First-principles data

EAM (force field) run on orthorhombic Ni2PdPtFe4 in Cmmm finished: mean atomic volume = 12.1 A^3/atom